First-principles data

* bixbyite In₂O₃ (space group Ia-3, no. 206), nearest-neighbor Hf_In–Oᵢ pair, most favourable atomic arrangement for each defect charge: hybrid DFT (HSE06) (remark: not checked against measurements) ΔE^f (q = -1, E_F = E_v, hydrostatic, ΔV/V_0 = -1.5%) 107 meV, ΔE^f (q = -1, E_F = E_v, hydrostatic, ΔV/V_0 = +1.5%) -104 meV, change in defect formation energy at -2% biaxial strain in the (001) plane, most favorable orientation, charge state -1, Fermi level at the VBM 132 meV, change in defect formation energy at +2% biaxial strain in the (001) plane, most favorable orientation, charge state -1, Fermi level at the VBM -163 meV, formation energy at -1% strain under [110] uniaxial stress relative to the unstrained crystal, charge state -1, energetically most favourable orientation, Fermi level at the valence band maximum -10 meV, formation energy at +1% strain under [110] uniaxial stress relative to the unstrained crystal, charge state -1, energetically most favourable orientation, Fermi level at the valence band maximum -55 meV
* ZnTe, Hᵢ defect, spin-polarized, total moment 1 μB at charge state 0 and 0 μB at charge state -1: HISS (remark: one charge is never the lowest (negative U); one vibration describes it poorly; from an extrapolated curve; such values missed their lab check) mean number of phonons emitted (Huang–Rhys factor) on relaxing in charge state 0 from the charge -1 geometry 69
* Cu GB diffusion in fcc Ir (along the Σ7 (321)[-111] symmetric tilt GB): RPBE (remark: the same calculation in r2SCAN missed its lab check) excess energy of Cu on a substitutional site over the most favorable Cu configuration there 0.00 eV, relative stability of the Cu_Ir–V_Ir pair (energy above the most stable Cu state there) 1.15 eV, energy penalty for Cu as an interstitial or interstitialcy relative to its most stable state there 0.97 eV
* reaction Mo(CH2CHCH2)Cp(CO)2* → MoCp(CO)2* + CH2CHCH2* on Mo(110) precovered with 4.6 NH per nm², surface cell area 1.75 nm²: rev-vdW-DF2 (remark: this method missed its lab check on clean surfaces' barriers; the barrier may be too high, as the path starts above the reactants' lowest state; the saddle has no imaginary mode on a rigid slab; the clean surface's value is doubtful) transition-state destabilisation relative to the clean surface, both energies referenced to the gas (positive = less stable) 0.74 eV
* otherwise Cl-covered Si(001)-2×1, reaction C2H2(g) → C2H2* (addition to dangling bonds; one C atom bonds to each site) at the two atoms of one dimer (bare Si and bare Si), 2.36 nm² cell: RPBE//r²SCAN+rVV10 (remark: not checked against measurements) initial-state adsorption energy ΔE_ads (negative if energetically favourable) -0.17 eV, reaction energy ΔE (separated reactants → product) -2.56 eV
* slab model of the monoclinic Hf₀.₅Zr₀.₅O₂ (-101) surface (P21/c, free-standing, 8 cation layers), Hf and Zr on alternating planes, each surface covered with 1 NH₃ per 35 Å² cell: r²SCAN+rVV10 (remark: not checked against measurements) adsorption energy per NH₃ relative to the bare film (negative if favorable) -1.334 eV
* monoclinic HfO₂, nearest-neighbor Nb_Hf–Fᵢ pair, charge -2, spin 1, about C1 symmetry, nucleus: Hf with 7 O at 2.07 to 2.23 Å, 3.47 Å from the atom with the most spin: hybrid DFT (HSE06) (remark: hardly checked against measurements for such a metal; the isotropic part lacks core polarization) isotropic component of the ¹⁷⁷Hf hyperfine tensor 6.20 MHz, ¹⁷⁷Hf dipolar HFC A_dip (A∥ = A_iso + 2A_dip) 0.22 MHz
* amorphous In-Zn oxide (In:Zn = 1:3), Zn atom (neighbours O at 1.97, 2.00 and 2.06 Å; H at 1.63 Å; nearest metal Zn at 2.89 Å; 1.63 Å from the defect) at an O vacancy with one H 3.4 Å away (charge -1; as H on metal; the missing O was bonded to 4 Zn; the metals nearest to the vacant site are In at 1.8 Å, Zn at 1.9 Å, Zn at 1.9 Å, Zn at 2.7 Å and Zn at 3.1 Å): DFT (r2SCAN) (remark: not checked against measurements; a learned potential made the glass; it may ionize in a larger cell; metals trap two of the electrons, and in HSE06 such forms are almost never as stable as charge +1; without the cell's charged background, about 0.2 eV higher per unit of positive charge; with the core hole its sign may differ) initial-state ΔBE(Zn 1s) vs. the Zn mean in the defect-free film 0.56 eV, initial-state ΔBE(Zn 1s) vs. the same atom without the defect 0.87 eV
* SiH(GeH₃)(OH)-H + H₂O₂ reaction (aqueous Si-H oxidation, cluster model of SiGe), 3 extra explicit H2O, [etchant] = 1 M, multistep oxidation pathway: ωB97M-V/SMD//B3LYP-D4 (remark: this method missed its lab check) gas-phase electronic contribution to ΔG‡ at 25 °C 14.2 kJ/mol, solvation part of ΔG_act (continuum model, T = 25 °C) 52.4 kJ/mol, zero-point energy contribution to the Gibbs free energy of activation at 25 °C 3.6 kJ/mol, thermal enthalpy part of the Gibbs energy barrier at 25 °C -5.7 kJ/mol, entropy correction (-TΔS) to the Gibbs activation energy at 25 °C 63.0 kJ/mol
* Ru (space group P6₃/mmc, no. 194), random distribution of Pt on the Ru sublattice, 12.0 defects per 100 lattice sites, static lattice, directionally averaged: LDA + Kubo-Greenwood on PBEsol geometries electrical resistivity in the T → 0 limit 15.4 μΩ cm, residual resistivity per unit defect concentration 1.3 μΩ cm per % of sites
* β-ZrF₄(100) with one additional formula unit of ZrF₄, reaction Zr(CH3COO)3* + F* → ZrF(CH3COO)3(g) at the added Zr atom (originally bonded to 6 F), 1.54 nm² surface cell: ωB97M-V//r²SCAN+rVV10 (remark: not checked against measurements; crowded by its periodic images) desorption energy of the etching product 3.82 eV
* gas-phase dissociative electron attachment e⁻ + GaCpCl2 → GaCl2 + Cp⁻: CCSD(T)//ωB97X-D3(BJ) (remark: not checked against measurements) minimum energy thermochemically required for the reaction at 0 K 0.91 eV